With r²SCAN, we obtain for a neutral titanium-on-tungsten antisite defect (Ti(W)) in tetragonal Ti5WRu4 (P4/mmm) (supercell size: 40 atoms) a mean outward shift of the defect site's first shell of neighbours of 0.013 Å and a largest shift of a host atom of 0.028 Å.
Calculations on a neutral vacant manganese site (Va(Mn)) in monoclinic MnFeSi2 (P21) (supercell size: 32 atoms) with r²SCAN yield a mean outward shift of the defect site's first shell of neighbours of -0.061 Å and a largest shift of a host atom of 0.196 Å.
With r²SCAN, we obtain for a neutral Al-on-Ti antisite in TiMo5Al2 (P-4m2) (32-atom cell) a mean outward shift of the defect site's first shell of neighbours of 0.006 Å and a largest shift of a host atom of 0.061 Å.
Calculations on a neutral nickel-on-ruthenium antisite defect (Ni(Ru)) in tetragonal RuNi6Cu (P4/mmm) (supercell size: 32 atoms) with PBEsol yield a mean outward shift of the defect site's first shell of neighbours of -0.013 Å and a largest shift of a host atom of 0.016 Å.
With r²SCAN, we obtain for a neutral calcium-on-barium antisite defect (Ca(Ba)) in trigonal BaCaZn2Ge2 (P-3m1) (supercell size: 24 atoms) a mean outward shift of the defect site's first shell of neighbours of -0.059 Å and a largest shift of a host atom of 0.075 Å.
With r²SCAN, we obtain for a neutral vacant bromine site (Va(Br)) in tetragonal Rb2VCl5Br (I4mm) (supercell size: 36 atoms) a mean outward shift of the defect site's first shell of neighbours of 0.402 Å and a largest shift of a host atom of 0.402 Å.
Calculations on a neutral vacant vanadium site (Va(V)) in rhombohedral Mg2InVO6 (R3) (supercell size: 40 atoms) with PBEsol yield a mean outward shift of the defect site's first shell of neighbours of 0.392 Å and a largest shift of a host atom of 0.419 Å.
Calculations on a neutral aluminum-on-arsenic antisite defect (Al(As)) (next to 4 Ga) in monoclinic Ga3AlN2As2 (Pm) (supercell size: 32 atoms) with r²SCAN yield a mean outward shift of the defect site's first shell of neighbours of -0.389 Å and a largest shift of a host atom of 1.092 Å.
Calculations on a neutral vacant iridium site (Va(Ir)) in tetragonal IrCo3Al4 (P4/mmm) (supercell size: 32 atoms) with PBEsol yield a mean outward shift of the defect site's first shell of neighbours of -0.114 Å and a largest shift of a host atom of 0.114 Å.
Calculations on a neutral Pt-on-Fe antisite in HfFe4Pt (F-43m) (24-atom cell) with r²SCAN yield a mean outward shift of the defect site's first shell of neighbours of 0.070 Å and a largest shift of a host atom of 0.089 Å.
Calculations on a neutral phosphorus-on-gallium antisite defect (P(Ga)) (site 1 of 6) in monoclinic Ga6P4AsSb (Pm) (supercell size: 24 atoms) with r²SCAN yield a mean outward shift of the defect site's first shell of neighbours of -0.009 Å and a largest shift of a host atom of 0.167 Å.
With r²SCAN, we obtain for a neutral Sr vacancy (next to 3 Ag and 2 Pd) in Sr7Pd2Ag2 (Imm2) (33-atom cell) (remark: doubtful: the result may have an error that comes from the set-up or the analysis) a mean outward shift of the defect site's first shell of neighbours of 0.076 Å.
Calculations on a neutral S vacancy in Pd2Te2SeS (P21) (24-atom cell) with r2SCAN+rVV10 yield a mean outward shift of the defect site's first shell of neighbours of -0.058 Å and a largest shift of a host atom of 1.577 Å.
Calculations on a neutral vacant nickel site (Va(Ni)) in orthorhombic VMnIrNi (Pmmm) (supercell size: 32 atoms) with r²SCAN (remark: doubtful) yield a mean outward shift of the defect site's first shell of neighbours of -0.019 Å and a largest shift of a host atom of 0.057 Å.
Calculations on a neutral vacant boron site (Va(B)) in rhombohedral Ba2Pd6AuB (R-3m) (supercell size: 40 atoms) with r²SCAN yield a mean outward shift of the defect site's first shell of neighbours of -0.064 Å and a largest shift of a host atom of 0.093 Å.
Calculations on a neutral S vacancy (site 7 of 8) in WTiMo2S8 (P3m1) (36-atom cell) with r2SCAN+D3(BJ) yield a mean outward shift of the defect site's first shell of neighbours of 0.003 Å and a largest shift of a host atom of 0.095 Å.
With r²SCAN, we obtain for a neutral hafnium-on-molybdenum antisite defect (Hf(Mo)) in hexagonal Hf5MoN6 (P-6m2) (supercell size: 48 atoms) a mean outward shift of the defect site's first shell of neighbours of 0.036 Å and a largest shift of a host atom of 0.036 Å.
With r2SCAN+D3(BJ), we obtain for a neutral vacant sulfur site (Va(S)) (site 3 of 3) in triclinic Hf4S3Se3Te2 (P1) (supercell size: 24 atoms) a mean outward shift of the defect site's first shell of neighbours of 0.041 Å and a largest shift of a host atom of 0.077 Å.
With r²SCAN, we obtain for a neutral scandium-on-germanium antisite defect (Sc(Ge)) in monoclinic Sc4GeS2 (P21/m) (supercell size: 28 atoms) a mean outward shift of the defect site's first shell of neighbours of 0.187 Å and a largest shift of a host atom of 0.395 Å.
With r²SCAN, we obtain for a neutral vacant zinc site (Va(Zn)) (site 2 of 2) in orthorhombic Mg3Zn4O7 (Imm2) (supercell size: 28 atoms) a mean outward shift of the defect site's first shell of neighbours of 0.222 Å and a largest shift of a host atom of 0.272 Å.
With r2SCAN+rVV10, we obtain for a neutral vacant gallium site (Va(Ga)) in trigonal Mn2Ga2S5 (P-3m1) (supercell size: 36 atoms) (remark: not the ground state) a mean outward shift of the defect site's first shell of neighbours of -0.120 Å and a largest shift of a host atom of 0.239 Å.
Calculations on a neutral vacant copper site (Va(Cu)) in monoclinic La2Ir2Cu (C2/m) (supercell size: 30 atoms) with r²SCAN yield a mean outward shift of the defect site's first shell of neighbours of 0.098 Å and a largest shift of a host atom of 0.099 Å.
Calculations on a neutral vacant antimony site (Va(Sb)) (site 1 of 3) in orthorhombic InGa5As3Sb3 (Pmm2) (supercell size: 24 atoms) with PBEsol yield a mean outward shift of the defect site's first shell of neighbours of -0.465 Å and a largest shift of a host atom of 1.661 Å.
Calculations on a neutral vacant titanium site (Va(Ti)) in trigonal ZrTi3C2 (P-3m1) (supercell size: 36 atoms) with r²SCAN yield a mean outward shift of the defect site's first shell of neighbours of 0.143 Å and a largest shift of a host atom of 0.152 Å.
Calculations on a neutral silver-on-magnesium antisite defect (Ag(Mg)) (next to 6 Ag and 2 Mg) in rhombohedral Mg4Ag3 (R-3) (supercell size: 28 atoms) with r²SCAN yield a mean outward shift of the defect site's first shell of neighbours of -0.019 Å and a largest shift of a host atom of 0.116 Å.
Calculations on a neutral vacant iridium site (Va(Ir)) (site 1 of 2) in tetragonal Zr2MnIr2NiAl2 (P-4m2) (supercell size: 32 atoms) with r²SCAN (remark: doubtful) yield a mean outward shift of the defect site's first shell of neighbours of -0.046 Å and a largest shift of a host atom of 0.177 Å.
With r²SCAN, we obtain for a neutral vacant scandium site (Va(Sc)) in scheelite-type ScVO4 (I41/a) (supercell size: 24 atoms) a mean outward shift of the defect site's first shell of neighbours of 0.143 Å and a largest shift of a host atom of 0.267 Å.
Calculations on a neutral Sn vacancy (site 4 of 4) in Sn4SiGe3 (Pmm2) (32-atom cell) with r²SCAN yield a mean outward shift of the defect site's first shell of neighbours of -0.656 Å and a largest shift of a host atom of 2.236 Å.
Calculations on a neutral Si vacancy in Zn2SnSi2O8 (C2/m) (26-atom cell) with r²SCAN yield a mean outward shift of the defect site's first shell of neighbours of 0.257 Å and a largest shift of a host atom of 0.361 Å.
With r²SCAN, we obtain for a neutral vacant zinc site (Va(Zn)) (12-fold site) in monoclinic Mg7YZn5 (Cm) (supercell size: 26 atoms) a mean outward shift of the defect site's first shell of neighbours of -0.001 Å and a largest shift of a host atom of 0.160 Å.
With r²SCAN, we obtain for a neutral vacant aluminum site (Va(Al)) in orthorhombic AuCuAl (Ama2) (supercell size: 36 atoms) a mean outward shift of the defect site's first shell of neighbours of -0.035 Å and a largest shift of a host atom of 0.099 Å.
Calculations on a neutral Sc-on-In antisite in ScInAl6N8 (P3m1) (64-atom cell) with r²SCAN yield a mean outward shift of the defect site's first shell of neighbours of -0.044 Å and a largest shift of a host atom of 0.057 Å.